| Crystal | Symmetry | Case | Theory | Remark | Result |
|---|---|---|---|---|---|
| TaN | P-6m2 | free-standing 0.76 nm thick (10-10) film, 6 atomic layers, unlike faces with the top one Ta-terminated, 300 K, current along [1-210] | PBEsol + non-self-consistent spin-orbit coupling on rescaled r2SCAN geometries | not checked against measurements | width-normalised Sharvin conductance G_Sh/W 6.23 G₀/nm; Sharvin conductance per unit area 0.635 ×10¹⁵ S/m²; Sharvin conductance per unit area relative to the bulk value 33.5; σ/σ_bulk (same constant τ) 38.2 |
| cobalt disilicide | Fm-3m | freestanding 1.23 nm (111) film, atomic layers: 12, termination: Si on Co (both faces), unrelaxed first interlayer spacing: 0.77 Å, temperature: 300 K, current direction: [10-1] | r²SCAN | not checked against measurements | ballistic electrical conductance per unit width with a rigid -0.2 eV shift of the Fermi level 13.6 G₀/nm; ballistic electrical conductance per unit width with a rigid -0.1 eV shift of the Fermi level 13.7 G₀/nm; ballistic electrical conductance per unit width with a rigid +0.1 eV shift of the Fermi level 12.1 G₀/nm; ballistic electrical conductance per unit width with a rigid +0.2 eV shift of the Fermi level 10.3 G₀/nm |
| molybdenum phosphide | P-6m2 | freestanding 1.13 nm (11-20) film, 7-monolayer film, J ∥ [0001], 300 K | RPBE on rescaled r2SCAN geometries | not checked against measurements; functionals differ widely on its moments; very sensitive to the Fermi level | ballistic electrical conductance per unit width with a rigid -0.2 eV shift of the Fermi level 9.35 G₀/nm; ballistic electrical conductance per unit width with a rigid -0.1 eV shift of the Fermi level 7.38 G₀/nm; ballistic electrical conductance per unit width with a rigid +0.1 eV shift of the Fermi level 8.84 G₀/nm; ballistic electrical conductance per unit width with a rigid +0.2 eV shift of the Fermi level 9.27 G₀/nm |
| iridium | Fm-3m | freestanding 1.78 nm (111) film, 8 layers of atoms, upper face decorated with ordered nitrogen adatoms (7.8 nm⁻²), J ∥ [1-21], T = 300 K | RPBE on rescaled r2SCAN geometries | not checked against measurements | ballistic electrical conductance per unit width with a rigid -0.2 eV shift of the Fermi level 34.1 G₀/nm; ballistic electrical conductance per unit width with a rigid -0.1 eV shift of the Fermi level 34.2 G₀/nm; ballistic electrical conductance per unit width with a rigid +0.1 eV shift of the Fermi level 33.7 G₀/nm; ballistic electrical conductance per unit width with a rigid +0.2 eV shift of the Fermi level 33.8 G₀/nm |